Computed values

Bi3O9ScTi2 (C2/m, no. 12); HSE06 (remark: doubtful); theoretical band gap: 0.3 eV